Simulation summary

[LAK on r2SCAN geometries] amorphous InGaZnO4, O atom (bonded to 1 In, 1 Ga and 2 Zn; 3.28 Å from the defect) at an O vacancy holding two H (charge 0; as two H on metals; the missing O was bonded to 1 In, 1 Ga and 1 Zn; nearest metals Ga at 1.9 Å, Zn at 2.3 Å, In at 2.5 Å, Ga at 2.8 Å and Ga at 3.1 Å) (remark: such values missed their lab check; a learned potential made the glass; includes a lasting rearrangement of the glass): C_Q (e²qQ/h) of ¹⁷O = 0.93 MHz
[r2SCAN] amorphous 2:1:1 indium-gallium-zinc oxide, O atom (bonded to 2 In and 2 Zn; 2.74 Å from the defect) at an O vacancy (charge +2; the missing O was bonded to 2 In and 1 Zn; nearest metals In at 2.2 Å, Zn at 2.4 Å, In at 2.4 Å, In at 3.1 Å and Zn at 3.2 Å) (remark: such values missed their lab check; a learned potential made the glass): C_Q (e²qQ/h) of ¹⁷O = -3.04 MHz, EFG asymmetry parameter η = 0.72
[r2SCAN] amorphous 4:2:3 indium-gallium-zinc oxide, O atom (bonded to 3 In and 1 Zn; 3.45 Å from the defect) at an O vacancy (charge +2; the missing O was bonded to 3 In and 1 Ga; nearest metals In at 2.0 Å, In at 2.4 Å, In at 2.7 Å, Ga at 2.9 Å and In at 3.2 Å) (remark: such values missed their lab check; a learned potential made the glass): C_Q (e²qQ/h) of ¹⁷O = -2.19 MHz, EFG asymmetry parameter η = 0.39
[LAK on r2SCAN geometries] amorphous InZnO_x (In/Zn = 1/3), O atom (bonded to 2 In and 1 Zn; 3.92 Å from the defect) at an O vacancy (charge +2; the missing O was bonded to 1 In and 3 Zn; nearest metals Zn at 1.7 Å, In at 2.0 Å, Zn at 2.6 Å, Zn at 3.1 Å and Zn at 3.2 Å) (remark: such values missed their lab check; a learned potential made the glass): C_Q (e²qQ/h) of ¹⁷O = 3.54 MHz
[HSE06 on r2SCAN geometries] amorphous In-Ga-Zn oxide (In:Ga:Zn = 5:1:3), O atom (bonded to 2 In, 1 Ga and 1 Zn; to 2 In and 1 Ga without the defect; 2.87 Å from the defect) at an O vacancy holding two H (charge 0; as two H on metals; the missing O was bonded to 3 In and 1 Ga; nearest metals Ga at 1.9 Å, In at 2.3 Å, In at 2.3 Å, In at 2.4 Å and In at 3.5 Å) (remark: such values missed their lab check; a learned potential made the glass): C_Q (e²qQ/h) of ¹⁷O = 3.30 MHz
[LAK on r2SCAN geometries] amorphous 1:3:6 indium-gallium-zinc oxide, O atom (bonded to 1 In, 1 Ga and 2 Zn; 3.81 Å from the defect) at interstitial H (charge -1; as a hydroxyl; nearest metals Zn at 2.5 Å, Ga at 2.5 Å, In at 2.6 Å, Zn at 2.6 Å and Zn at 2.9 Å) (remark: such values missed their lab check; a learned potential made the glass; metals trap two of the electrons, and in HSE06 such forms are almost never as stable as charge +1; includes a lasting rearrangement of the glass): C_Q (e²qQ/h) of ¹⁷O = 3.07 MHz
[LAK on r2SCAN geometries] amorphous GaZnO_x (Ga/Zn = 1/2), O atom (bonded to 1 Ga and 3 Zn; 3.65 Å from the defect) at an O vacancy holding one H (charge +1; as H on metal; the missing O was bonded to 4 Zn; nearest metals Zn at 1.8 Å, Zn at 2.0 Å, Zn at 2.5 Å, Zn at 3.0 Å and Ga at 3.0 Å) (remark: such values missed their lab check; a learned potential made the glass): C_Q (e²qQ/h) of ¹⁷O = -3.72 MHz
[LAK on r2SCAN geometries] amorphous 2:2:1 indium-gallium-zinc oxide, O atom (bonded to 3 In; 2.62 Å from the defect) at interstitial H (charge -1; as H on metal; nearest metals In at 2.0 Å, Ga at 2.1 Å, In at 2.2 Å, Ga at 2.6 Å and Ga at 3.0 Å) (remark: such values missed their lab check; a learned potential made the glass; usually not the lowest form at this charge): C_Q (e²qQ/h) of ¹⁷O = 4.63 MHz
[LAK on r2SCAN geometries] amorphous 1:3:2 indium-gallium-zinc oxide, O atom (bonded to 3 Ga and 1 Zn; 3.20 Å from the defect) at an O vacancy (charge 0; the missing O was bonded to 1 Ga and 3 Zn; nearest metals Zn at 1.4 Å, Ga at 1.6 Å, Zn at 2.0 Å, Zn at 2.0 Å and Ga at 3.1 Å) (remark: such values missed their lab check; a learned potential made the glass): C_Q (e²qQ/h) of ¹⁷O = -2.24 MHz
[r2SCAN] amorphous Ga2O3, O atom (bonded to 3 Ga at 1.84 to 1.99 Å), defect-free, quenched sample 3 (remark: such values missed their lab check; a learned potential made the glass): C_Q (e²qQ/h) of ¹⁷O = 4.72 MHz, EFG asymmetry parameter η = 0.47
[HSE06 on r2SCAN geometries] amorphous InGaO_x (In/Ga = 1/1), O atom (bonded to 2 In and 1 Ga at 1.80 to 2.16 Å), pristine structure from quench run 4 (remark: such values missed their lab check; a learned potential made the glass): C_Q (e²qQ/h) of ¹⁷O = 4.79 MHz
[LAK on r2SCAN geometries] amorphous 1:1:4 indium-gallium-zinc oxide, O atom (bonded to 2 Ga and 1 Zn at 1.84 to 1.96 Å), pristine structure from quench run 1 (remark: such values missed their lab check; a learned potential made the glass): C_Q (e²qQ/h) of ¹⁷O = 5.08 MHz
[r2SCAN] amorphous In-Ga-Zn oxide (In:Ga:Zn = 10:1:1), O atom (bonded to 4 In; to 3 In without the defect; 2.41 Å from the defect) at interstitial H (charge -1; as H on metal; nearest metals In at 1.9 Å, In at 2.2 Å, In at 2.6 Å, In at 3.2 Å and In at 3.3 Å) (remark: such values missed their lab check; a learned potential made the glass; usually not the lowest form at this charge): C_Q (e²qQ/h) of ¹⁷O = 2.29 MHz, EFG asymmetry parameter η = 0.29
[r2SCAN] amorphous In-Ga-Zn oxide (In:Ga:Zn = 3:1:1), O atom (bonded to 2 In, 1 Ga and 1 Zn; 3.87 Å from the defect) at interstitial H (charge -1; as a hydroxyl; nearest metals Zn at 2.3 Å, Zn at 2.4 Å, Ga at 2.5 Å, Ga at 2.6 Å and In at 2.6 Å) (remark: such values missed their lab check; a learned potential made the glass; it may ionize in a larger cell; metals trap two of the electrons, and in HSE06 such forms are almost never as stable as charge +1): C_Q (e²qQ/h) of ¹⁷O = 1.88 MHz, EFG asymmetry parameter η = 0.68
[HSE06 on r2SCAN geometries] amorphous InZnO_x (In/Zn = 2/1), O atom (bonded to 4 In at 2.09 to 2.17 Å), pristine structure from quench run 2 (remark: such values missed their lab check; a learned potential made the glass): C_Q (e²qQ/h) of ¹⁷O = 0.77 MHz
[HSE06 on r2SCAN geometries] amorphous InZnO_x (In/Zn = 1/2), O atom (bonded to 2 In and 2 Zn; 3.23 Å from the defect) at an O vacancy (charge 0; the missing O was bonded to 4 In; nearest metals In at 1.7 Å, In at 1.8 Å, In at 2.5 Å, Zn at 2.9 Å and In at 2.9 Å) (remark: such values missed their lab check; a learned potential made the glass; includes a lasting rearrangement of the glass): C_Q (e²qQ/h) of ¹⁷O = 2.14 MHz
[HSE06 on r2SCAN geometries] amorphous Ga-Zn oxide (Ga:Zn = 5:1), O atom (bonded to 2 Ga and 1 Zn at 1.84 to 1.94 Å), defect-free, quenched sample 2 (remark: such values missed their lab check; a learned potential made the glass): C_Q (e²qQ/h) of ¹⁷O = 4.34 MHz
[r2SCAN] amorphous 2:1:2 indium-gallium-zinc oxide, O atom (bonded to 1 In, 1 Ga and 2 Zn; 3.55 Å from the defect) at interstitial H (charge -1; as a hydroxyl; nearest metals Ga at 2.5 Å, Ga at 2.6 Å, Zn at 2.7 Å, Zn at 2.7 Å and Zn at 3.0 Å) (remark: such values missed their lab check; a learned potential made the glass; it may ionize in a larger cell; metals trap two of the electrons, and in HSE06 such forms are almost never as stable as charge +1; includes a lasting rearrangement of the glass; the sign means little, as η is near 1): C_Q (e²qQ/h) of ¹⁷O = -2.06 MHz, EFG asymmetry parameter η = 0.96
[HSE06 on r2SCAN geometries] amorphous 1:1:2 indium-gallium-zinc oxide, O atom (bonded to 4 Zn at 1.90 to 2.05 Å), pristine structure from quench run 5 (remark: such values missed their lab check; a learned potential made the glass): C_Q (e²qQ/h) of ¹⁷O = -0.86 MHz
[HSE06 on r2SCAN geometries] amorphous In-Ga oxide (In:Ga = 3:1), O atom (bonded to 3 In and 1 Ga; 2.80 Å from the defect) at interstitial H (charge -1; as H on metal; nearest metals Ga at 1.5 Å, In at 2.3 Å, In at 2.5 Å, In at 3.3 Å and Ga at 3.4 Å) (remark: such values missed their lab check; a learned potential made the glass; usually not the lowest form at this charge; includes a lasting rearrangement of the glass; the sign means little, as η is near 1): C_Q (e²qQ/h) of ¹⁷O = 2.73 MHz
[r2SCAN] amorphous InGaO_x (In/Ga = 1/5), O atom (bonded to 1 In and 2 Ga; 2.77 Å from the defect) at an O vacancy holding one H (charge -1; as H on metal; the missing O was bonded to 1 In and 3 Ga; nearest metals Ga at 1.5 Å, Ga at 2.1 Å, Ga at 2.1 Å, In at 2.3 Å and In at 3.5 Å) (remark: such values missed their lab check; a learned potential made the glass; metals trap two of the electrons, and in HSE06 such forms are almost never as stable as charge +1): C_Q (e²qQ/h) of ¹⁷O = 5.04 MHz, EFG asymmetry parameter η = 0.20
[r2SCAN] amorphous InGaO_x (In/Ga = 2/1), O atom (bonded to 2 In and 2 Ga; 3.76 Å from the defect) at interstitial H (charge -1; as H on metal; nearest metals In at 1.8 Å, In at 2.2 Å, Ga at 2.3 Å, In at 2.6 Å and Ga at 3.5 Å) (remark: such values missed their lab check; a learned potential made the glass; usually not the lowest form at this charge; the sign means little, as η is near 1): C_Q (e²qQ/h) of ¹⁷O = 3.24 MHz, EFG asymmetry parameter η = 0.90
[HSE06 on r2SCAN geometries] amorphous 3:1:2 indium-gallium-zinc oxide, O atom (bonded to 1 In and 2 Ga; to 1 In and 3 Ga without the defect; 2.18 Å from the defect) at an O vacancy holding two H (charge 0; as two H on metals; the missing O was bonded to 2 In and 1 Ga; nearest metals In at 1.8 Å, Ga at 2.1 Å, In at 2.4 Å, Ga at 3.1 Å and Zn at 3.4 Å) (remark: such values missed their lab check; a learned potential made the glass; includes a lasting rearrangement of the glass): C_Q (e²qQ/h) of ¹⁷O = 2.88 MHz